Simulation summary

Within LDA (VWN), Co1 Ir9 Ru2 (#123) (biaxial ε∥ = +2.4%, (001) plane) is found to have a density of states within about 0.4 eV of the Fermi level of 1.070 states/eV per atom and a spin polarisation near the Fermi level of 0.03 %.
Within LAK, barium ferroniobate (#225) (remark: doubtful: it includes the strain energy of another functional's geometry) is found to have a formation energy of -2.9 eV per atom.
MnRh2Ga (I4/mmm) (on the lattice of VRh2Ga) was studied in DFT (r2SCAN), where its mean distance to the nearest neighbour equals 2.631 Å and its mean distance from the Mn site to its 12 nearest neighbours equals 2.691 Å.
Ca2 Cu1 Ga1 Ni3 Si1 (#156) was studied in DFT (r2SCAN), where its formation energy equals -0.4 eV per atom.
Be2 S5 Zn3 (#160) (at 5 GPa) was studied in DFT-PBEsol, where its electron effective mass equals 0.41 electron masses.
Within DFT-PBEsol, Al1 Hf2 K1 O6 (#38) is found to have a formation energy of -2.9 eV per atom.
Hf1 O6 Pb2 Sr1 (#99) was studied in DFT (r2SCAN), where its formation energy equals -2.4 eV per atom.
Within vdW-DF-C09, C₂H₈N₄O₃ (#14) (at 1.5 GPa) (remark: doubtful) is found to have a hole mass (harmonic mean over directions) of 3.266 m_e.
LiCdCl3 (Cmc21) (on the lattice of LiZnCl3) was studied in vdW-DF-C09, where its theoretical band gap equals 3.3 eV.
Within r²SCAN+D3(BJ), C4 Cu4 Lu3 Y1 (#38) is found to have an energy relative to the I-42m order of 0.028 meV/atom.
Within DFT (r2SCAN), Cu2HgPbSeTe3 (Cm) is found to have a density of states within about 0.2 eV of the Fermi level of 0.242 states/eV per atom.
Within hybrid DFT (HSE06), Ag2 Au3 Co3 (#6) is found to have a theoretical band gap of 0.0 eV.
Hg1 In1 Sb1 (#12) was studied in MN12-SX, where its theoretical band gap equals 0.0 eV.
Within hybrid DFT (HSE06), Mg3ZnSeS2Te (Pmm2) (Pmm2 order with 57% unlike pairs) is found to have a theoretical band gap of 2.3 eV.
Cs2 Cu2 Te4 Zr1 (#21) (biaxial ε∥ = -1.5%, (001) plane) was studied in hybrid DFT (HSE06), where its volume equals 34 Å³ per atom.
Within EV93, Sc4CoAg3 (P4/mmm) (+1.2% uniaxial strain along [001]) is found to have a magnetic moment of 0.1 μB per atom.
As2 O1 Sc2 Tl2 (#139) was studied in rev-vdW-DF2, where its density of states within about 0.2 eV of the Fermi level equals 0.150 states/eV per atom.
μ-phase Ta₇Ni₆ was studied in vdW-DF3-opt1, where its density of states within about 0.4 eV of the Fermi level equals 0.938 states/eV per atom.
Co7 Ir1 (#123) was studied in DFT (LDA), where its magnetic moment equals 1.5 μB per atom.
Within AM05, Zn4SSeTe2 (C2/m) is found to have a theoretical band gap of 0.0 eV.
MnAg3 (I4/mmm) (on the lattice of MnPd3) was studied in PBEsol+DMFT, where its theoretical band gap equals 0.0 eV.
Cd2 O4 Pb1 (#55) was studied in DFT (r2SCAN), where its volume equals 14 Å³ per atom.
C10H14O4Pt (P-1) was studied in CAM-B3LYP, where its theoretical smallest direct gap equals 6.743 eV.
Co4 In3 Zn1 (#123) was studied in DFT (r2SCAN), where its elastic constant C33 equals 231.8 GPa, its elastic constant C44 equals 99.61 GPa, its Poisson's ratio (Hill average) equals 0.293, its longitudinal speed of sound in a polycrystal equals 5.207 km/s, its transverse speed of sound in a polycrystal equals 2.817 km/s and its elastic Debye temperature equals 389.7 K.
zeta′-Au₅Sn was studied in DFT (LDA), where its density of states within about 0.2 eV of the Fermi level equals 0.286 states/eV per atom.
Within DFT (r2SCAN), HfTi3O8 (Cm) (+2% biaxial strain in the (100) plane, other dimensions held) is found to have an energy relative to the unstrained cell of 12.87 meV/atom and a mean in-plane stress, positive in tension of 8.347 GPa.
Within r²SCAN+D3(BJ)-ATM, carbonyl sulphide (#160) (at 8 GPa) is found to have a volume of 15 Å³ per atom.
Cu1 F6 Rb1 Sc1 (#149) was studied in rSCAN, where its magnetic moment equals 0.1 μB per atom.
Ba1 O6 Sb1 Sr1 Y1 (#82) was studied in HSE06+BSE, where its binding energy of the lowest direct exciton equals 0.764 eV and its refractive index at 589 nm with excitons equals 2.009.
ordered Hf₀.₅Ti₀.₅Te₂ (#12) was studied in r²SCAN+D3(BJ), where its lattice constant a equals 14.89 Å, its lattice constant b equals 3.874 Å, its lattice constant c equals 6.721 Å, its density equals 7.062 g/cm³, its mean distance to the nearest neighbour equals 2.803 Å and its β of the conventional cell equals 116.7 °.
Within hybrid DFT (HSE06), Ta3 Ti2 W3 (#71) (+1.6% [001] uniaxial strain, lateral dimensions fixed) is found to have a density of states within about 0.2 eV of the Fermi level of 0.675 states/eV per atom, an energy relative to the unstrained cell of 4.224 meV/atom and a uniaxial stress, positive in tension of 4.915 GPa.
Within r²SCAN+rVV10, Pt3 Sb4 Sr2 Zr1 (#115) (biaxial ε∥ = -1.2%, (001) plane) is found to have a density of states within about 0.2 eV of the Fermi level of 0.437 states/eV per atom.